[Co(HO2)(H2O2)(O2)(H2O)3](aq) (octahedral, quintet, ligand bound by 2 O and 1 OH, protonated at O ×2 and coordinated O; ligand, in any protonation state: peroxide) was studied in B3LYP-D4/C-PCM with no outer waters (remark: a ligand is largely a radical, so the oxidation state is only formal), where its length of the shortest bond between Co and the ligand's O equals 1.982 angstrom, its longest bond length from Co to the ligand's O equals 2.069 Å, its bond length from Co to the ligand's OH equals 2.310 Å, its shortest Co–O(water) distance equals 2.126 angstrom and its maximum Co–O distance to coordinated water equals 2.176 angstrom.